Calculated properties

Formula	Case	Method	Remark	¹⁷O C_Q [MHz]
amorphous InGaZnO4 (cooled at 3 K/ps)	O atom (bonded to 1 In, 1 Ga and 2 Zn; 2.77 Å from the defect) at an O vacancy (charge +2; the missing O was bonded to 3 In and 1 Zn; nearest metals In at 2.2 Å, In at 2.3 Å, In at 2.6 Å, Zn at 2.7 Å and Ga at 3.1 Å)	HSE06 on r²SCAN geometries	such values missed their lab check; a learned potential made the glass	2.42